With r²SCAN+rVV10 on r²SCAN geometries, we obtain for one impact of a neutral 14 eV Ar atom on (0001)-oriented graphite (incident at 60° from the normal, on a line that passes 1.62 Å from C at the top and 0.99 Å from C at the top, slab at 0 K, at the moment of the greatest force on the projectile) (remark: not checked against measurements; one trajectory, not a mean) a potential energy referenced to the undisturbed surface and a distant projectile of 2.34 eV.
With r²SCAN+rVV10//rev-vdW-DF2, we obtain for the reaction RuO(tmm)* → RuO* + tmm* on Ru(10-11) (tmm: trimethylenemethane) (remark: the same calculation in rev-vdW-DF2 missed its lab check; DFT didn't follow the whole path) an intrinsic activation energy of the surface step, from the adsorbed reactant of 0.70 eV.
With r²SCAN, we obtain for Ti(Ga) in monoclinic gallium(III) oxide (octahedral Ga site, charge +1) a Ti–O distance (5th to 6th nearest O atoms) of 2.10 Å and a radial spring constant between titanium and the 5th to 6th closest oxygen atoms of 1.2 eV/Å².
Calculations on the reaction O-H* + WCl5 → O-WCl4* + HCl on methylated amorphous SiO2 (a model of SiOCH), with 2.8 Si-CH3 and 1.4 OH per nm² (1.45 nm² cell, gas at 10 Pa) with transition-state theory on HSE06-D3(BJ)//r²SCAN+rVV10 (remark: r2SCAN+rVV10 missed its lab check on sticking probabilities; one patch of a glass that a learned potential made; the slab may have a lower form) yield an activation energy for reaction out of the adsorbed state from the Arrhenius equation at 250 °C of 0.51 eV, a log10 of the forward rate constant from the adsorbed state (s⁻¹) at 250 °C of 7.5, a log10(k_rev/s⁻¹) at 250 °C of 8.3 and a log10 of the reaction probability at 250 °C of -1.3.
Calculations on the Si(Y)-V(Y) complex in bixbyite yttria (charge -2, C1 symmetry, local vibrational mode: the 3rd highest of 4, mainly a stretch of O-Si) with RPBE at r²SCAN's lattice (remark: its lab check passed, but had no case like this) yield a vibrational frequency in the harmonic approximation of 740 cm^-1.
Calculations on a single Cu adatom at an Si-substituted B-type step of Cu(111), with every second edge atom replaced by Si with transition-state theory on RPBE with r²SCAN+rVV10's prefactor (remark: the same calculation in r2SCAN+rVV10 missed its lab check on barriers; the added element's arrangement is assumed; only a scale, as the barrier is under 3 kT) yield a terrace hopping rate per path at 250 °C of 2e+11 s⁻¹ and a terrace hopping rate per path at 400 °C of 3.4e+11 s⁻¹.
Calculations on Ni(PF3)4/NiAl(110) with mixed Al/Ni termination with rev-vdW-DF2 yield a Ni–P bond length in the adsorbate of 2.10 Å and a F–P bond length in the adsorbate of 1.58 Å.
With r²SCAN on r²SCAN+rVV10 geometries, we obtain for the reaction Si-Si + H2O → Si-OH + H-Si of one molecule with one Si-Si bond in hydrogenated amorphous silicon carbide (SiC:H) with 42% H (modelled as Si40C44H60) (at one 2.49 Å bond picked for a low product, with the attacked Si bonded to 1 H, 2 C and 1 Si, and the leaving Si to 3 C and 1 Si at angles of 98°, 107° and 135° to the bond) (remark: not checked against measurements; the glass is a bond-switching model) a reactant complex energy with respect to the isolated molecule and the empty glass of -0.07 eV.
With HSE, we obtain for interstitial H near the orthorhombic Hf0.5Zr0.5O2(100)/amorphous SiO2 interface (4.1 Å into the orthorhombic Hf0.5Zr0.5O2 from interface 1, bonded to 1 O at charge +1, bonded to 1 Hf + 1 Zr at charge -1) (remark: one site in one model) a spin-only total magnetic moment of the supercell, charge state -1 of 0.00 Bohr magnetons, a nearest-neighbour distance of the H atom (H–Zr), q = -1 of 1.877 Å and an atomic charge of H in the intrinsic atomic orbital basis, charge state -1 of -0.21 e.
Calculations on Cr(W) in 2H-tungsten diselenide with r²SCAN+rVV10 yield a minimum Cr–Se interatomic distance in charge state -1 of 2.45 Å and a displacement of Cr from the lattice site in charge state -1 of 0.10 Å.
Calculations on the V(Si)-F(i) complex in diamond cubic silicon (Fd-3m) (net spin 1 μB at charge 0 and 2 μB at charge -1) with r²SCAN + one-dimensional multiphonon theory with HSE06 coupling (remark: the spin is unsure; the carrier changes its orbital on the way; from an extrapolated curve; other routes probably dominate; such values missed their lab check badly, and real capture can be far faster) yield a hole capture cross section by direct multiphonon emission at room temperature for the defect in charge state -1 of 1.1e-24 cm².
Calculations on gaseous TiF4(NHMe2) (name: (dimethylamine)tetrafluorotitanium) with binary-encounter-Bethe (BEB) theory on Hartree-Fock orbitals with an ωB97M-V threshold (remark: not checked against measurements; Hartree-Fock's electronic state may differ from DFT's) yield a total electron ionization (EI) cross-section maximum of 13.4 Å² and an electron kinetic energy at the ionisation cross-section peak (E_peak) of 104 eV.